Simulation summary

According to HSE06 ΔSCF on r²SCAN+rVV10 geometries, a Hf atom (bonded to 4 N, and to 2 Ge of the surface) of intact adsorbed Hf(NMe2)4 on clean, dimerized Si₀.₅Ge₀.₅(100) with p(2x2) dimer buckling (surface concentration Γ = 0.82 nm⁻²) (remark: its lab check passed, but had no case like this; one random arrangement of the alloy; its calibration, in a metal, may not carry over; a bond of the surface opens; less sure, as electrons probably drifted into a level that the hole pulls down; less sure for a transition metal in a compound) has a Hf 4f7/2 core-level binding energy (CLBE, from the surface's pre-adsorption vacuum level, aligned to one measured peak) of 20.81 eV.